Computed values

[HSE06 hybrid DFT] silicon-I, In–Ni complex (In_Si–Niᵢ), charge 0, spin 1/2, about Cs symmetry, nucleus: Ni with 5 Si at 2.27 to 2.37 Å and 1 In at 2.53 Å, part of the defect and with the most spin (remark: transition-metal guests' couplings missed their lab check; much of the isotropic part may be the PAW potential's error; the orbital term is left out, and may be large): principal ⁶¹Ni hyperfine value (smallest in size) = 11.3 MHz, principal ⁶¹Ni hyperfine value (middle in size) = 13.3 MHz, principal ⁶¹Ni hyperfine value (largest in size) = 141 MHz, core-polarization part of the isotropic ⁶¹Ni hyperfine coupling = 43.1 MHz